compound  space group  method  distance to the next valence band [eV]
monoclinic C$_{12}$H$_{24}$HgI$_2$O$_6$  C2/m, no. 12  r²SCAN+rVV10  0.00
tetragonal Ag$_2$BeSnS$_4$  I$\bar{4}$, no. 82  DFT-r2SCAN  0.17
monoclinic C$_{10}$H$_{12}$N$_2$  Cc, no. 9  r²SCAN+rVV10  0.00
orthorhombic Rb$_3$AcO$_3$  Imma, no. 74  r²SCAN+rVV10  0.06
rhombohedral RbAg$_2$BiCl$_6$  R3, no. 146  r²SCAN+rVV10  0.00
tetragonal GeS  P4$_2$/mnm, no. 136  DFT-r2SCAN  0.00
rhombohedral K$_4$NaH$_5$  R$\bar{3}$m, no. 166  DFT-r2SCAN  0.01
tetragonal Rb$_3$MgH$_5$  I4/mcm, no. 140  DFT-r2SCAN  0.63
orthorhombic NH$_4$CdCl$_3$  Pnma, no. 62  r²SCAN+rVV10  0.00
rhombohedral Mg$_2$InNbO$_6$  R3, no. 146  DFT-r2SCAN  0.00
Ba2In2Se5  Pbca  r²SCAN+rVV10  0.00
KAu(SO4)2  P-1  DFT-r2SCAN  0.24
rhombohedral Ag$_3$TeS$_3$Br  R3m, no. 160  r²SCAN+rVV10  0.32
Na2Sc2TiSe6  C2/m  DFT-r2SCAN  0.00
monoclinic SrDyF$_5$  C2/c, no. 15  DFT-r2SCAN  0.15
NaV2AsO8  C2/m  DFT-r2SCAN  0.33